DFT results

We ran PBEsol on Cd₄Cu₃ (I4/mmm) and found that its crystallographic density D_x is 9.394 g/cm³, its nearest-neighbor distance averaged over all atoms is 2.648 Å, its cell parameter a is 3.051 Å, its cell length c is 24.31 Å and its average first-shell bond length around the Cd site is 2.939 Å. When LaLu₃As₄ (Cmmm) is calculated with r2SCAN, the crystallographic density D_x is 8.105 g/cm³, the nearest-neighbor distance averaged over all atoms is 2.873 Å, the cell parameter a is 8.230 Å, the unit cell dimension b is 11.64 Å, the cell length c is 4.121 Å and the average nearest-neighbor distance at the 6-coordinate Lu site is 2.887 Å. When ordered Mg₀.₂₅Cd₀.₂₅Zn₀.₂₅Hg₀.₂₅Te (Pmm2) is calculated with PBEsol, the crystallographic density D_x is 5.829 g/cm³, the nearest-neighbor distance averaged over all atoms is 2.744 Å, the cell parameter a is 4.501 Å, the unit cell dimension b is 4.514 Å, the cell length c is 12.80 Å and the average nearest-neighbor distance at the 4-coordinate Te site is 2.765 Å. When Mn₂PdAl₃ (P4/mmm) (alternating spin-up and spin-down (100) planes) is calculated with PBEsol, the crystallographic density D_x is 6.344 g/cm³ and the nearest-neighbor distance averaged over all atoms is 2.550 Å. We ran PBEsol on Ca₂AuZn₂ (Immm) and found that its crystallographic density D_x is 6.210 g/cm³, its nearest-neighbor distance averaged over all atoms is 2.792 Å, its cell parameter a is 4.567 Å, its unit cell dimension b is 5.192 Å, its cell length c is 9.198 Å and its average nearest-neighbor distance at the 4-coordinate Au site is 2.643 Å. When Zr₃Si (Pm-3m) is calculated with r2SCAN, the crystallographic density D_x is 6.279 g/cm³, the nearest-neighbor distance averaged over all atoms is 3.044 Å, the cell parameter a is 4.305 Å and the average nearest-neighbor distance at the 12-coordinate Zr site is 3.044 Å. We ran r2SCAN on Heusler TiFe₂Ge and found that its crystallographic density D_x is 8.162 g/cm³, its nearest-neighbor distance averaged over all atoms is 2.485 Å, its cell parameter a is 5.738 Å and its average nearest-neighbor distance at the 8-coordinate Ti site is 2.485 Å. When ordered Mg₀.₂₅Cd₀.₂₅Zn₀.₅O (Pmm2) is calculated with HSE06, the crystallographic density D_x is 5.315 g/cm³, the nearest-neighbor distance averaged over all atoms is 2.001 Å, the cell parameter a is 3.315 Å, the unit cell dimension b is 6.702 Å, the cell length c is 4.661 Å and the average nearest-neighbor distance at the 3-coordinate Zn site is 1.993 Å. We ran r2SCAN on Be2Sn2P3Bi (C2) and found that its crystallographic density D_x is 5.213 g/cm³, its nearest-neighbor distance averaged over all atoms is 2.322 Å, its cell parameter a is 12.51 Å, its unit cell dimension b is 5.618 Å, its cell length c is 5.618 Å and its conventional-cell β is 116.0 °. We ran r2SCAN on Ca₂In₃Cu₂ (C2/m) and found that its crystallographic density D_x is 5.806 g/cm³, its nearest-neighbor distance averaged over all atoms is 2.777 Å, its cell parameter a is 10.84 Å, its unit cell dimension b is 4.373 Å, its cell length c is 7.530 Å and its conventional-cell β is 117.9 °. We ran r2SCAN on LaAg4Al3 (R-3m) and found that its crystallographic density D_x is 6.877 g/cm³, its nearest-neighbor distance averaged over all atoms is 2.711 Å, its cell parameter a is 4.464 Å, its cell length c is 27.34 Å and its average first-shell bond length around the Ag site is 2.873 Å. We ran PBEsol on Pd₃Cu₃Sn₂ (Pmmm) and found that its crystallographic density D_x is 10.51 g/cm³, its nearest-neighbor distance averaged over all atoms is 2.705 Å, its cell parameter a is 3.836 Å, its unit cell dimension b is 3.965 Å, its cell length c is 7.762 Å and its average nearest-neighbor distance at the 12-coordinate Pd site is 2.763 Å.